Simulation summary

SrCu₅ (F-43m) / r²SCAN / absorption of a small sphere in water (400 to 700 nm) 23 μm²/μm³ / absorption of a small sphere in water (700 to 1350 nm) 4.7 μm²/μm³
Ta2Ru5B2As (P4/mbm) / r²SCAN / absorption of a small sphere in water (400 to 700 nm) 7.3 μm²/μm³ / absorption of a small sphere in water (700 to 1350 nm) 2.9 μm²/μm³